Computed values

r²SCAN+rVV10 run on Fm-3m TiN(100) on P4/nmm LiOH(001) finished: shortest distance across = 1.81 Å, interface dipole = 1.35 eV
revTPSS run on Cr4Mn3AlB16 (space group P3m1) finished: density = 5.05 g/cm³, states at Fermi level = 0.30 per eV per atom
r²SCAN+rVV10 with HSE06 band edges run on orthorhombic CoB(110) deposited on tetragonal Ba2SnO4(001) (remark: this method failed a lab check: a barrier's change between two metals on one substrate) finished: electron barrier = 1.31 eV, hole barrier = 3.12 eV
r²SCAN+rVV10 with HSE06 band edges run on B1 LiF(100)/InSe(0001) (P6_3/mmc) finished: valence offset (film less substrate) = -3.43 eV, conduction offset (film less substrate) = 7.30 eV
a dielectric-dependent hybrid with spin–orbit coupling run on β-Ga1.5Al0.5O3/β-Al1.5In0.25Ga0.25O3 interface (substrate: β-Ga2O3(010)) (remark: this method failed a lab check: barrier for holes) finished: hole barrier from the first layer into the second = 0.280 eV
r²SCAN+rVV10 with HSE06 band edges run on Fm-3m NaCl(100) on Amm2 BaTiO3(100) finished: valence offset (film less substrate) = -0.122 eV, conduction offset (film less substrate) = 3.05 eV
r²SCAN+rVV10 run on orthorhombic V2C(110) deposited on cubic SrS(100) finished: shortest distance across = 2.34 Å, interface dipole = 0.855 eV
a dielectric-dependent hybrid with spin–orbit coupling run on PbTiO3/NaSbO3 on LSAT(001) finished: hole barrier from the first layer into the second = 2.21 eV, calculated first layer's gap = 2.30 eV, calculated second layer's gap = 3.63 eV
HSE06 with spin–orbit coupling run on CdSe0.3125Te0.6875/InAs0.4375P0.375Sb0.1875 on CdSe0.6875Te0.3125(110) (remark: this method failed a lab check: barrier for electrons) finished: electron barrier from the first layer into the second = -0.705 eV
HSE06 with spin–orbit coupling run on GaSb0.5As0.5/AlAs interface (substrate: In0.048Ga0.952As(110)) finished: electron barrier from the first layer into the second = 0.0537 eV, hole barrier from the first layer into the second = 1.28 eV, calculated first layer's gap = 0.653 eV, calculated second layer's gap = 1.99 eV
r²SCAN+rVV10 with HSE06 band edges run on Pt(001)/Ca-ended CaZrO3(010) (orthorhombic perovskite type) finished: electron barrier = 2.55 eV
r2SCAN meta-GGA run on Li3Zn2Be8B3O16 (space group Pc) finished: bulk modulus = 191 GPa
r²SCAN+rVV10 with HSE06 band edges run on TiO2(100) (P4_2/mnm)/orthorhombic AlTaO4(001), fit 2 finished: valence offset (film less substrate) = 0.636 eV, conduction offset (film less substrate) = -0.972 eV
r²SCAN+rVV10 with HSE06 band edges run on Pmc21 AlGaN2(100) [wurtzite (11-20)] on Cmc21 Si2N2O(110), fit 2 finished: valence offset (film less substrate) = 0.991 eV, conduction offset (film less substrate) = -1.27 eV
r²SCAN+rVV10 with HSE06 band edges run on orthorhombic CaZrO3(010)/tetragonal Cu2CdSnS4(001) finished: valence offset (film less substrate) = -1.61 eV, conduction offset (film less substrate) = 2.96 eV
r²SCAN+rVV10 with HSE06 band edges run on P63mc MgTe(11-20) on P63mc ZnO(11-20) finished: valence offset (film less substrate) = 1.58 eV, conduction offset (film less substrate) = 2.17 eV
r2SCAN meta-GGA run on Ga4Ti3O12 (space group C2/m) finished: volume = 10.9 Å³ per atom
r2SCAN meta-GGA run on GaP(001) with a TaSi2 overlayer finished: interface energy = 1.54 J/m²
r2SCAN meta-GGA run on Pr3Ir7Ga2 (space group R-3m) finished: volume = 18.1 Å³ per atom
r²SCAN+rVV10 run on vertical MoS2/ZrSeS heterostructure of monolayers finished: binding energy = 15.6 meV/Å², spacing = 3.34 Å, interface dipole = 0.000191 eV
r²SCAN+rVV10 run on bilayer FeGa2S4 (remark: this method failed a lab check: work of separation) finished: work of separation = 0.263 J/m²
r2SCAN meta-GGA run on LiTa4N3 (space group R-3m) finished: shear modulus = 108 GPa, Young's modulus = 273 GPa
HSE06 with spin–orbit coupling run on In0.375Ga0.625N/GaN on In0.125Ga0.875N(10−10) (remark: this method failed a lab check: barrier for holes) finished: hole barrier from the first layer into the second = 0.239 eV
HSE06 with spin–orbit coupling run on In0.5Al0.0625Ga0.4375As/InP interface (substrate: InP(001)) finished: electron barrier from the first layer into the second = 0.234 eV, hole barrier from the first layer into the second = 0.408 eV, calculated first layer's gap = 0.742 eV, calculated second layer's gap = 1.38 eV